Calculated properties

CoNdB₅O₁₀ (P2₁/c, #14) by r2SCAN+U => principal component of the electric field gradient at the cobalt site 7.52 ×10²¹ V/m², EFG asymmetry parameter η at the Co site 0.85, magnitude of e²qQ/h at the Co site 76.3 MHz, frequency of the uppermost Co NQR line 15.1 MHz
Rb2SbBr5 (I4mm) by r2SCAN+rVV10 => principal component of the electric field gradient at the rubidium site 1.19 ×10²¹ V/m², EFG asymmetry parameter η at the Rb site 0.20, magnitude of e²qQ/h at the Rb site 3.85 MHz, frequency of the uppermost Rb NQR line 1.94 MHz, principal component of the electric field gradient at the antimony site -16.9 ×10²¹ V/m², EFG asymmetry parameter η at the Sb site 0.00
Al₂Ca₅Sr₂ (Cmce, #64) by DFT-r2SCAN => principal component of the electric field gradient at the strontium site -1.04 ×10²¹ V/m², EFG asymmetry parameter η at the Sr site 0.37, magnitude of e²qQ/h at the Sr site 7.64 MHz, frequency of the uppermost Sr NQR line 1.26 MHz, principal component of the electric field gradient at the aluminum site -1.86 ×10²¹ V/m², EFG asymmetry parameter η at the Al site 0.76
Be₂Rh₂Li (P4/mbm, #127) by DFT-r2SCAN => principal component of the electric field gradient at the lithium site 0.03 ×10²¹ V/m², principal component of the electric field gradient at the rhodium site -3.02 ×10²¹ V/m², EFG asymmetry parameter η at the Rh site 0.92, principal component of the electric field gradient at the beryllium site 0.07 ×10²¹ V/m², EFG asymmetry parameter η at the Be site 0.04, magnitude of e²qQ/h at the Be site 0.089 MHz
C7H7NO4 (Pna21) by r2SCAN+rVV10 => principal component of the electric field gradient at the nitrogen site -2.23 ×10²¹ V/m², EFG asymmetry parameter η at the N site 0.20, magnitude of e²qQ/h at the N site 1.10 MHz, frequency of the uppermost N NQR line 0.880 MHz
SnGa₃Sc₄ (Pmm2, #25) by DFT-r2SCAN => principal component of the electric field gradient at the tin site -8.97 ×10²¹ V/m², EFG asymmetry parameter η at the Sn site 0.08
L12 Pd₃Y by DFT-r2SCAN => principal component of the electric field gradient at the yttrium site 0.00 ×10²¹ V/m²
Mg2Ir2Al3 (C2/m) by DFT-r2SCAN => principal component of the electric field gradient at the magnesium site -2.33 ×10²¹ V/m², EFG asymmetry parameter η at the Mg site 0.28, magnitude of e²qQ/h at the Mg site 11.2 MHz, frequency of the uppermost Mg NQR line 3.32 MHz